First-principles data

PW6B95-D3(BJ)//ωB97X-D3(BJ) gives the gas-phase protolysis IrCp(CO)2 + N2H4 → Ir(NH2NH)(CO)2 + CpH (remark: the same calculation in ωB97M-V missed its lab check on transition metals' reaction enthalpies) a ΔrH(298 K) of 91.5 kJ mol⁻¹.
PW6B95-D3(BJ)//ωB97X-D3(BJ) gives the gas-phase reaction NH3 + SiCl(OSiH3)3 → HCl + Si(NH2)(OSiH3)3 (second reactant: a molecular model of a chloride; surface modeled: silica) (remark: not checked against measurements) a ΔrH(298 K) of 31.2 kJ mol⁻¹.
optB88-vdW//PBE0-D3(BJ) gives the gas-phase reaction Hf(N(CH3)2)4 → HfH(N(CH3)2)3 + CH3NCH2 (remark: not checked against measurements) a ΔrH(298 K) of 182.1 kJ mol⁻¹.
ωB97M-V//PBE0-D3(BJ) predicts that the gas-phase reaction Zn(NHtBu)2 → Zn(NH2)(NHtBu) + Me2C=CH2 (remark: not checked against measurements) has a ΔH_rxn at 298 K of 61.9 kJ mol⁻¹, a free energy change ΔG for the reaction at 298 K, 1 bar of 4 kJ mol⁻¹, a free energy change ΔG for the reaction at 500 K, 1 bar of -39 kJ mol⁻¹ and a free energy change ΔG for the reaction at 700 K, 1 bar of -81 kJ mol⁻¹.
r2SCAN-D4//PBE0-D3(BJ) gives the gas-phase reaction (CH3)2NNH2 → CH3NCH2 + NH3 (remark: not checked against measurements) a ΔrH(298 K) of -40.8 kJ mol⁻¹.
r2SCAN-D4//PBE0-D3(BJ) gives the gas-phase reaction Si(CH3)3(OH) → C2H6 + Si(CH3)(OH) (remark: not checked against measurements) a ΔrH(298 K) of 247.8 kJ mol⁻¹.
PBE0-D3(BJ) gives the gas-phase reaction V(O)Et3 → V(O)HEt2 + C2H4 (remark: not checked against measurements) a ΔH_rxn at 298 K of 130.4 kJ mol⁻¹ and a molar reaction entropy Δ_rS_m at 298 K and 1 bar of 117 J/(mol K).
r2SCAN-D4//ωB97X-D3(BJ) predicts that the gas-phase addition MoO2F2 + H2 → MoH(O)(OH)F2 (remark: not checked against measurements) has a ΔrH(298 K) of 54.9 kJ mol⁻¹.
CCSD(T)//PBE0-D3(BJ) gives the gas-phase reaction MoH2Cp2 → MoHCp2 + H (remark: not checked against measurements) a ΔrH(298 K) of 288.8 kJ mol⁻¹.
rev-vdW-DF2//PBE0-D3(BJ) predicts that the gas-phase reaction Hhfac → CF3CCC(CF3)O + H2O (Hhfac: hexafluoroacetylacetone (enol), hfac: hexafluoroacetylacetonate) (remark: not checked against measurements) has a ΔrH(298 K) of 219.1 kJ mol⁻¹.
CCSD(T)//PBE0-D3(BJ) predicts that the gas-phase reaction CoCp2 → CoCp + Cp (remark: not checked against measurements; a large T1 diagnostic; a ground state's spin is unsure) has a ΔrH(298 K) of 419.3 kJ mol⁻¹.
ωB97M(2)//PBE0-D3(BJ) predicts that the gas-phase reaction Ir(thd)(CO)2 + NH3 → Ir(NH2)(CO)2 + Hthd (thd: 2,2,6,6-tetramethyl-3,5-heptanedionato) (remark: not checked against measurements) has a ΔH_rxn at 298 K of 146.6 kJ mol⁻¹.
PW6B95-D3(BJ)//ωB97X-D3(BJ) gives the gas-phase silylation SiH(N(CH3)2)3 + SiH4 → CH3N(CH3)SiH(SiH3)N(CH3)CH3 + HN(CH3)2 (remark: not checked against measurements) a ΔrH(298 K) of 76.7 kJ mol⁻¹.
ωB97M(2)//PBE0-D3(BJ) gives the gas-phase reaction SiMe3Cl + H2O → SiMe3(OH) + HCl a ΔH_rxn at 298 K of 10.5 kJ mol⁻¹.
CCSD(T)//PBE0-D3(BJ) predicts that the gas-phase reaction AlCl2(OiPr) → AlCl2(OH) + propene (remark: not checked against measurements) has a ΔH_rxn at 298 K of 54.4 kJ mol⁻¹.
ωB97M(2)//PBE0-D3(BJ) gives the gas-phase reaction Si(CH3)3(OCH(CH2N(CH3)2)(CH3)) → Si(CH3)3(OC(CH2)(CH3)) + HN(CH3)2 (remark: not checked against measurements) a ΔrH(298 K) of 64.2 kJ mol⁻¹.
optB88-vdW//PBE0-D3(BJ) predicts that the gas-phase reaction BH2N(CH3)2 → BH2N(CH2)(CH3) + H (remark: not checked against measurements) has a ΔrH(298 K) of 379.2 kJ mol⁻¹.
CCSD(T)//PBE0-D3(BJ) predicts that the gas-phase reaction Ru(CH2CHCHCH2)(PhEt) → Ru(PhEt) + CH2CHCHCH2 (PhEt: ethylbenzene) (remark: not checked against measurements) has a ΔrH(298 K) of 376.1 kJ mol⁻¹.
r2SCAN-D4//ωB97X-D3(BJ) predicts that the gas-phase reaction Al(CH3CH(CH3)O)(CH3)2 + HOSiH2OSiH2OH → Al(OSiH2OSiH2OH)(CH3)2 + CH3CH(CH3)OH (second reactant: a molecular model of a pair of neighbouring silanols; surface modeled: silica) (remark: not checked against measurements; the new group bends back onto the metal, which a surface may not allow) has a ΔrH(298 K) of -82.8 kJ mol⁻¹.
r2SCAN-D4//ωB97X-D3(BJ) gives gas-phase NH3 activation by Ir(CH2CHCH2)(CO)2 through oxidative addition to yield IrH(CH2CHCH2)(NH2)(CO)2 (remark: the same calculation in ωB97M-V missed its lab check on transition metals' reaction enthalpies; a species has a lower, rearranged form) a ΔrH(298 K) of 36.4 kJ mol⁻¹.
PBE0-D3(BJ)//ωB97X-D3(BJ) gives the protonolysis reaction SiCl4(g) + HCOOH(g) → SiCl3OCHO(g) + HCl(g) a ΔrH(298 K) of 9.5 kJ mol⁻¹.
PBE0-D3(BJ) gives the gas-phase reaction Nb(OiPr)5 → Nb(OH)(OiPr)4 + propene (remark: not checked against measurements) a ΔH_rxn at 298 K of 74.4 kJ mol⁻¹ and a molar reaction entropy Δ_rS_m at 298 K and 1 bar of 179 J/(mol K).
r2SCAN-D4//ωB97X-D3(BJ) predicts that the vapor-phase ligand metathesis of PtCl2(CO)2 with SiH(CH3)3 giving PtHCl(CO)2 and SiCl(CH3)3 (remark: not checked against measurements) has a ΔrH(298 K) of -86.0 kJ mol⁻¹.
ωB97M-V//PBE0-D3(BJ) predicts that the gas-phase reaction Mo(PF3)6 → Mo(PF3)5 + PF3 (remark: this method missed its lab check) has a ΔrH(298 K) of 180.4 kJ mol⁻¹.